Within DD-RSH-CAM, Cu on Zr's site in HfZrO4 [P-1] (an ordered alloy) (remark: less sure for a partly filled d or f shell; the carriers may be the host's own; a charge may not be stable; this method missed its lab check) is found to have a transition level above valence band (+3/+1) of 1.09 eV and a transition level below conduction band (+3/+1) of 5.43 eV.

Si substitutional at the S site of freestanding single-layer 1T-HfS$_{2}$ was studied in rev-vdW-DF2 (remark: such values missed their lab check), where its transition level above valence band (0/-1) equals 1.03 eV, its transition level below conduction band (0/-1) equals 0.19 eV, its transition level relative to the vacuum level (0/-1) equals -5.49 eV, its transition level above valence band (-1/-2) equals 1.41 eV, its transition level below conduction band (-1/-2) equals -0.19 eV and its transition level relative to the vacuum level (-1/-2) equals -5.11 eV.

C on Y's site in cubic Y2O3 [Ia-3] (on the 24d site with 6 O neighbours at a mean 2.28 Å) was studied in HSE (remark: a charge may not be stable; the carriers may be the host's own; the host's gap may be too narrow; this method missed its lab check), where its transition level above valence band (-2/-3) equals 5.25 eV and its transition level below conduction band (-2/-3) equals 0.41 eV.

Within r2SCAN+rVV10 with HSE06 band edges + a hydrogenic model with r2SCAN's band mass, interstitial lithium in cubic InAs [#216] (remark: a lower state may be missing; spin-orbit coupling matters here, and is left out; this method missed its lab check) is found to have a transition level above valence band (+1/0) of 0.42 eV and a transition level below conduction band (+1/0) of 0.00 eV.

Within DD-RSH-CAM, interstitial copper in wurtzite CdS [#186] (remark: a lower state may be missing; less sure for a partly filled d or f shell; this method missed its lab check) is found to have a transition level above valence band (+2/+1) of 0.36 eV and a transition level below conduction band (+2/+1) of 2.45 eV.

Interstitial Au in zinc-blende InP [F-43m] was studied in DD-RSH-CAM + a hydrogenic model with r2SCAN's band mass (remark: a lower state may be missing; spin-orbit coupling matters here, and is left out; less sure for a partly filled d or f shell; this method missed its lab check), where its transition level above valence band (+1/0) equals 1.45 eV and its transition level below conduction band (+1/0) equals 0.00 eV.

Manganese on the hafnium site in HfSiO$_{4}$ [#141] (lowest-energy configuration for each charge state) was studied in HSE (remark: not checked against measurements), where its transition level above valence band (0/-1) equals 1.30 eV, its pressure coefficient of the transition level's height above the valence band (0/-1) equals 16 meV/GPa and its pressure coefficient of the transition level's depth below the conduction band (0/-1) equals 9 meV/GPa.

Within HSE, nitrogen on the oxygen site in θ-Al$_{2}$O$_{3}$ (lowest-energy configuration for each charge state) (remark: not checked against measurements) is found to have a transition level above valence band (+1/0) of 1.32 eV, a pressure coefficient of the transition level's height above the valence band (+1/0) of -8 meV/GPa and a pressure coefficient of the transition level's depth below the conduction band (+1/0) of 54 meV/GPa.

Within G0W0@r2SCAN + r2SCAN relaxation energies, interstitial Cl in monoclinic ZrO2 [P21/c] (remark: a lower state may be missing; a charge may not be stable; the host's gap may be too narrow; not converged with the cell's size; not checked against measurements) is found to have a transition level above valence band (+1/0) of 2.02 eV and a transition level above valence band (0/-1) of 1.73 eV.

Interstitial F in HfO2 [Pca21] was studied in DD-RSH-CAM (remark: a lower state may be missing; this method missed its lab check), where its transition level above valence band (+1/-1) equals 2.46 eV and its transition level below conduction band (+1/-1) equals 4.65 eV.

monolayer puckered SnS (free-standing) containing Zn_Sn was studied in HSE (remark: the defect holds the carrier little better than the perfect sheet does; such values missed their lab check), where its transition level above valence band (0/-2) equals 2.23 eV, its transition level below conduction band (0/-2) equals 0.00 eV and its transition level relative to the vacuum level (0/-2) equals -2.98 eV.

Technetium on the magnesium site in rocksalt MgO (lowest-energy configuration for each charge state) was studied in HSE (remark: not checked against measurements), where its transition level above valence band (+2/+1) equals 2.93 eV, its pressure coefficient of the transition level's height above the valence band (+2/+1) equals -14 meV/GPa and its pressure coefficient of the transition level's depth below the conduction band (+2/+1) equals 79 meV/GPa.

a-In$_{2}$O$_{3}$ with interstitial O (peroxide configuration when the defect charge is 0, one O coordinated to In at 2.13 and 2.32 Å, the other to In at 2.18, 2.20 and 2.47 Å) was studied in r²SCAN (remark: a learned potential made the glass; not checked against measurements, and a related check on crystals missed; one site in one model), where its transition level above valence band (0/-2) equals 0.17 eV.

an extra Cu atom in amorphous ZrSiO4 (mean over cells' lowest sites) was studied in r2SCAN+rVV10 on r2SCAN geometries (remark: not checked against measurements; a learned potential made the glass), where its transition level above valence band (+2/+1) equals 1.50 eV.

intralayer interstitial Ni in free-standing monolayer SnS$_{2}$ (1T phase) was studied in HSE (remark: the same atoms are lower as another defect; a charge between them is left out, and may be lower; such values missed their lab check), where its transition level above valence band (+2/0) equals 0.92 eV, its transition level below conduction band (+2/0) equals 1.60 eV and its transition level relative to the vacuum level (+2/0) equals -6.52 eV.

tungsten atom replacing molybdenum next to a missing tellurium atom in a free-standing 2H-MoTe$_{2}$ monolayer was studied in r2SCAN+rVV10 (remark: the carrier is lower when delocalised; such values missed their lab check), where its transition level above valence band (+1/0) equals -0.46 eV, its transition level below conduction band (+1/0) equals 1.64 eV and its transition level relative to the vacuum level (+1/0) equals -5.54 eV.

Yttrium on the lanthanum site in A-La$_{2}$O$_{3}$ (lowest-energy configuration for each charge state) was studied in DD-r2SCAN (remark: not checked against measurements), where its transition level above valence band (0/-1) equals 5.67 eV, its pressure coefficient of the transition level's height above the valence band (0/-1) equals 20 meV/GPa and its pressure coefficient of the transition level's depth below the conduction band (0/-1) equals -17 meV/GPa.

Within dielectric-dependent range-separated hybrid r2SCAN, OH on Se's site in free-standing monolayer PdSe2 (pentagonal) (remark: such values missed their lab check) is found to have a transition level above valence band (+1/0) of 0.50 eV, a transition level below conduction band (+1/0) of 2.30 eV, a transition level relative to the vacuum level (+1/0) of -5.80 eV, a transition level above valence band (0/-1) of 1.66 eV, a transition level below conduction band (0/-1) of 1.14 eV and a transition level relative to the vacuum level (0/-1) of -4.64 eV.

Se on Ge's site in free-standing monolayer GeSe (puckered) was studied in HSE (remark: an unsure charge correction; such values missed their lab check), where its transition level above valence band (-1/-2) equals 1.14 eV, its transition level below conduction band (-1/-2) equals 0.76 eV and its transition level relative to the vacuum level (-1/-2) equals -3.97 eV.

Within r2SCAN+rVV10, Cl on Se's site in free-standing monolayer InSe (remark: depends on the cell's size; such values missed their lab check) is found to have a transition level above valence band (0/-1) of 1.69 eV, a transition level below conduction band (0/-1) of 0.38 eV and a transition level relative to the vacuum level (0/-1) of -4.58 eV.

Interstitial Pt in Si2ON2 [Cmc21] was studied in G0W0@r2SCAN + r2SCAN relaxation energies (remark: a lower state may be missing; spin-orbit coupling matters here, and is left out; less sure for a partly filled d or f shell; a charge may not be stable; an unsure finite-size correction; the carriers may be the host's own; the host's gap may be too narrow; not converged with the cell's size; not checked against measurements), where its transition level above valence band (-2/-4) equals 7.22 eV.

an extra Tl atom in hydrogenated amorphous silicon carbonitride (SiCN:H) with 39% H (mean over cells' lowest sites) was studied in HSE06 on r2SCAN geometries (remark: not checked against measurements; the glass is a bond-switching model; this method may prefer other sites; a charge between them is left out, as it didn't stay on the guest), where its transition level above valence band (+3/+1) equals 0.10 eV.

Within rev-vdW-DF2, monolayer puckered GeS (free-standing) containing Cl_S (remark: the same atoms are lower as another defect; such values missed their lab check) is found to have a transition level above valence band (+1/0) of 1.10 eV, a transition level below conduction band (+1/0) of 0.56 eV, a transition level relative to the vacuum level (+1/0) of -4.06 eV, a transition level above valence band (0/-1) of 1.11 eV, a transition level below conduction band (0/-1) of 0.54 eV and a transition level relative to the vacuum level (0/-1) of -4.04 eV.

B on C's site next to B on Si's site in 3C-SiC [F-43m] (in its lowest form at each charge) was studied in HSE (remark: not checked against measurements), where its transition level above valence band (0/-1) equals 1.52 eV, its pressure coefficient of the transition level's height above the valence band (0/-1) equals -7 meV/GPa and its pressure coefficient of the transition level's depth below the conduction band (0/-1) equals 4 meV/GPa.